DFT results

We ran HISS on a missing silicon atom near the interface of pseudomorphic Si0.75Ge0.25 on Si(001) (3.4 Å into the Si0.75Ge0.25 from interface 1) (remark: one site in one model; a metastable level in HSE06; a nearby site is lower; a lower state of another sort isn't counted; the same calculation in HSE06 missed its lab check) and found that its (0/-1) charge transition level above the VBM of Si0.75Ge0.25 is 0.80 eV and its (-1/-2) charge transition level above the VBM of Si0.75Ge0.25 is 0.43 eV.
When a Si vacancy near the interface of SiO2 on relaxed Si0.75Ge0.25(001) (3.8 Å into the Si0.75Ge0.25 from interface 1, at a site bonded to 1 Ge + 3 Si) is calculated with HISS (remark: one site in one model; one charge is only metastable; includes a wider rearrangement of the stack; the carrier is trapped on other atoms nearby; its rebonding leaves an atom further out short of a bond; the defect moves or rebonds away from this site; not converged with the cell's size; the same calculation in HSE06 missed its lab check), the (-1/-2) charge transition level above the VBM of Si0.75Ge0.25 is 1.35 eV.